As1 Co2 Cu2 P1 [P4mm] by PET-OMat-S (machine-learned potential) -> lowest optical phonon at the zone centre (negative if imaginary) 62.43 cm⁻¹
Co3 Nb1 [Pm-3m], constrained to the NbRu3 lattice by MACE-MPA-0 (machine-learned potential) -> lowest optical phonon at the zone centre (negative if imaginary) 81.06 cm⁻¹